Au2 K1 P1 (I-42d, #122) was studied in PBEsol, where its hole mass (harmonic mean over directions) equals 0.183 m_e, its elastic constant C11 equals 39.95 GPa, its elastic constant C12 equals 14.16 GPa, its elastic constant C13 equals 40.55 GPa and its elastic constant C33 equals 118.6 GPa.
C40H24S2 (P-1, #2) (external pressure of 3 GPa) was studied in r²SCAN+D3(BJ) (remark: doubtful: the cell isn't fully relaxed), where its hole mass (harmonic mean over directions) equals 0.596 m_e.
Within r²SCAN, C3 N6 Y2 (C2/m, #12) (remark: doubtful) is found to have a hole mass (harmonic mean over directions) of 1.572 m_e.
F2 O6 Sc1 Se2 Y1 (Pm, #6) ((010) plane strained biaxially by -0.8%) was studied in PBEsol, where its hole mass (harmonic mean over directions) equals 1.645 m_e, its energy relative to the unstrained cell equals 1.128 meV/atom and its mean in-plane stress, positive in tension equals -1.336 GPa.
Within BLYP, MgTe (magnesium telluride) (F-43m, #216) (external pressure of 4.5 GPa) is found to have a hole mass (harmonic mean over directions) of 0.439 m_e.
C2 O4 Pt1 (P2_1/c, #14) was studied in PBEsol, where its hole mass (harmonic mean over directions) equals 1.561 m_e and its median energy of the optical transitions equals 5.926 eV.
InGa3P4 (P3m1) was studied in rev-vdW-DF2, where its hole mass (harmonic mean over directions) equals 0.238 m_e.
Within WC, monoclinic zinc tungstate (remark: doubtful) is found to have a hole mass (harmonic mean over directions) of 1.346 m_e.
Within rVV10, C4H9AsO4S (Pc) (remark: doubtful) is found to have a hole mass (harmonic mean over directions) of 1.669 m_e.
BeAg2HfS4 (I-42m) was studied in vdW-DF3-opt2 (remark: doubtful), where its hole mass (harmonic mean over directions) equals 2.107 m_e.
Within rVV10, Hf4ZrS5Se5 (P3m1) (remark: doubtful: the gap is so narrow that the bands may be inverted) is found to have a hole mass (harmonic mean over directions) of 0.268 m_e.
Within TASK, H6 Rh1 Y1 (R-3m, #166) is found to have a hole mass (harmonic mean over directions) of 0.280 m_e.